DFT results

compound; symmetry; case; method; harmonic vibrational frequency (64-site supercell, single k-point) [cm⁻¹]
diamond cubic Si; Fd-3m; Au on Si's site next to interstitial O, charge +1, Cs symmetry, local vibrational mode: the 2nd highest of 2, mostly of atoms other than the defect's O; RPBE at r2SCAN's lattice; 575